* interstitial H in amorphous In-Ti-O with an In/Ti atomic ratio of 5/1, avg. over sites: HSE06 (relaxed in HSE06) (remark: a learned potential made the glass; not checked against measurements; the RPA puts such levels lower in energy; single trapped electrons weren't searched, and may be lower in hybrids; some of its traps are shallow in r2SCAN, and may ionise in a larger cell) transition level below conduction band (+1/-1) -0.56 eV, transition level below conduction band (+1/-1, after any downhill hop at each charge) -0.57 eV